DFT results

We ran AFQMC on cohesion (against r²SCAN+rVV10) on Ca2H3I (space group P-3m1) and found that its AFQMC correction to the cohesive energy is -0.19 eV/atom.
We ran AFQMC on cohesion (against r²SCAN+rVV10) on CsBaF3 (space group R3c) and found that its AFQMC correction to the cohesive energy is -0.11 eV/atom.
When Cs2LiSb (space group Cmcm) is calculated with AFQMC on cohesion (against r²SCAN+rVV10), the AFQMC correction to the cohesive energy is -0.06 eV/atom.
We ran AFQMC on cohesion (against r²SCAN) on ZnGaAsS (space group R3m) and found that its AFQMC correction to the cohesive energy is 0.05 eV/atom.
We ran AFQMC on cohesion (against r²SCAN+rVV10) on BaCdPF (space group P4/nmm) and found that its AFQMC correction to the cohesive energy is -0.23 eV/atom.
We ran AFQMC on cohesion (against r²SCAN) on AgAsO2 (space group C2) and found that its AFQMC correction to the cohesive energy is 0.01 eV/atom.
We ran AFQMC on cohesion (against r²SCAN) on rhombohedral BaTiO3 and found that its AFQMC correction to the cohesive energy is -0.10 eV/atom.
We ran AFQMC on cohesion (against r²SCAN+rVV10) on RbLiS (space group P4/nmm) and found that its AFQMC correction to the cohesive energy is -0.01 eV/atom.
When ordered MgSe0.8S0.2 (space group Immm) is calculated with AFQMC on cohesion (against r²SCAN), the AFQMC correction to the cohesive energy is 0.03 eV/atom.
When Cs2NaSb (space group Cmcm) is calculated with AFQMC on cohesion (against r²SCAN+rVV10), the AFQMC correction to the cohesive energy is -0.08 eV/atom.
When HgZnTeS (space group R3m) is calculated with AFQMC on cohesion (against r²SCAN+rVV10), the AFQMC correction to the cohesive energy is -0.15 eV/atom.
When ordered Ga0.75Al0.25N (space group Pm) is calculated with AFQMC on cohesion (against r²SCAN), the AFQMC correction to the cohesive energy is 0.10 eV/atom.
We ran AFQMC on cohesion (against r²SCAN+rVV10) on SnTe (space group Pnma) and found that its AFQMC correction to the cohesive energy is -0.08 eV/atom.
When MgBeSi2As4 (space group I-4) is calculated with AFQMC on cohesion (against r²SCAN), the AFQMC correction to the cohesive energy is 0.01 eV/atom.
When LiYRuH6 (space group F-43m) is calculated with AFQMC on cohesion (against r²SCAN), the AFQMC correction to the cohesive energy is 0.09 eV/atom.
We ran AFQMC on cohesion (against r²SCAN+rVV10) on Na2CuAs (space group Cmcm) and found that its AFQMC correction to the cohesive energy is -0.14 eV/atom.